r2SCAN+rVV10 gives Ba8Pd3Ag intermetallic [R-3m, no. 166] a field gradient Vzz (Pd) of -2.22 ×10²¹ V/m², a field gradient's asymmetry (Pd) of 0.67, a quadrupole coupling size (Pd) of 35.4 MHz, a highest NQR line (Pd) of 9.88 MHz, a field gradient Vzz (Ag) of -2.87 ×10²¹ V/m² and a field gradient's asymmetry (Ag) of 0.00. r2SCAN gives calcium rhodium iridium boride (Ca2Rh3Ir2B4) [Fmmm, no. 69] a field gradient Vzz (Ir) of 17.3 ×10²¹ V/m² and a field gradient's asymmetry (Ir) of 0.14. r2SCAN gives scandium rhodium iridium boride (ScRhIr2B) [P4/mmm, no. 123] a field gradient Vzz (Rh) of -0.73 ×10²¹ V/m². r2SCAN gives Rh2AuGa [P4/mmm] a field gradient Vzz (Au) of 2.50 ×10²¹ V/m², a field gradient's asymmetry (Au) of 0.00, a quadrupole coupling size (Au) of 33.0 MHz and a highest NQR line (Au) of 16.5 MHz.